Calculated properties

Formula & Symmetry & Theory & Remark & Result \\
\hline
Tl$_{4}$Sr$_{8}$PdUNb$_{10}$O$_{40}$ & P4/m & r2SCANh & - & calculated energy band gap 2.13 eV \\
Bi$_{2}$O(SeO$_{3}$)(SeO$_{4}$) & P-1 & HSE06+D3 & - & magnetic moment 0.00 Bohr magnetons per atom \\
Co$_{2}$AlB$_{2}$ & Cmmm & r2SCAN & - & formation energy from the elements -0.26 eV atom⁻¹ \\
CsTbMo$_{2}$O$_{8}$ (010) & Pccm & r2SCAN+rVV10 & 4f levels left out & electron affinity (semilocal DFT) 1.31 eV; ionization energy (IE) calculated with a semilocal XC functional 5.23 eV \\
YBi$_{3}$O$_{9}$ & P-31m & r2SCAN+rVV10 & - & ρ 7.49 g/cm³; decomposition energy ΔE$_{d}$ (compound minus competing phases) 200 meV per atom; cohesive energy of the solid 4.29 eV atom⁻¹ \\
KCuSc$_{2}$S$_{4}$ & Cmcm & r2SCAN & - & cell volume per atom 20.2 Å³/atom \\
Ga$_{5}$Rh$_{3}$GeO$_{14}$ (0001) & R3 & r2SCAN & - & surface energy σ 1.23 J m⁻² \\
antiperovskite Ni$_{3}$ZnC (100) & - & r2SCAN & on the NiZn side of (100), next to Ni and Zn & r2SCAN dissociative adsorption energy of H$_{2}$ (adjacent fragments) -0.60 eV \\
ordered Sc$_{3}$In$_{0.5}$Ga$_{0.5}$ & P-6m2 & r2SCAN & - & formation energy from the elements -0.37 eV atom⁻¹ \\
Y$_{17}$Zr$_{2}$N$_{21}$ & C2/m & r2SCAN & - & B$_{0}$ 172 GPa \\
ScAgSi & F-43m & r2SCAN+rVV10 & - & formation energy from the elements -0.38 eV atom⁻¹ \\
Hf$_{5}$TlPbB$_{8}$ & P3m1 & r2SCAN & - & cell volume per atom 12.8 Å³/atom \\
TaSi2AsP3 & Pnma & r2SCAN & - & formation energy from the elements -0.30 eV atom⁻¹ \\
Ni$_{8}$Nb$_{15}$MoO$_{48}$ & P1 & r2SCAN+U & - & B$_{0}$ 168 GPa \\
TlBH4 & F-43m & r2SCAN+rVV10 & - & B$_{0}$ 20 GPa \\
Tc9Al8Ge10 & Cm & r2SCAN & - & formation energy from the elements -0.40 eV atom⁻¹ \\